tetragonal CS$_{2}$ in P4$_{2}$/mnm / PET-MAD-S 1.6+D3(BJ) (machine-learned potential) (remark: doubtful: it relaxed to a cell whose proportions differ from the given one's by over 8%) / bulk elastic modulus: 4 GPa
hexagonal LaCsTe$_{2}$ in P6$_{3}$/mmc / r²SCAN / bulk elastic modulus: 26 GPa
Cd2Al in Immm / GGA-PBEsol / bulk elastic modulus: 63 GPa
ScCrIr6 in P4/mmm / LDA / bulk elastic modulus: 328 GPa
tetragonal CdCsCl$_{2}$Br in P4/mmm / GGA-PBEsol / bulk elastic modulus: 34 GPa
tetragonal Al$_{6}$ScCa in P4/mmm / PET-OMat-S (machine-learned potential) / bulk elastic modulus: 67 GPa
Bi2Sb4O8BrCl in I4/mmm, on the lattice of In2Sb4O8BrCl / r²SCAN / bulk elastic modulus: 110 GPa
Mn2ReAl5 in Amm2 / SevenNet-l3i5 (machine-learned potential) / bulk elastic modulus: 135 GPa
orthorhombic FeLa$_{2}$Ge$_{4}$ in Amm2 / PET-OMat-S (machine-learned potential) / bulk elastic modulus: 69 GPa
orthorhombic AuY in Cmcm / r²SCAN / bulk elastic modulus: 89 GPa
monoclinic Ni$_{5}$Pd$_{2}$Pt$_{2}$ in C2/m / MACE-MPA-0 (machine-learned potential) / bulk elastic modulus: 199 GPa
triclinic GaSeS in P$\bar{1}$ / LDA / bulk elastic modulus: 39 GPa